{"compound": "Sc₃NiAu₂", "space_group": "P4/mmm, No. 123", "method": "AM05", "density of states within about 0.4 eV of the Fermi level [states/eV per atom]": 0.830}
{"compound": "Ti3VC2P2", "space_group": "P3m1", "system": "neutral C vacancy (next to 6 Ti), 32-atom cell", "method": "r²SCAN", "density of states within about 0.4 eV of the Fermi level [states/eV per atom]": 0.447}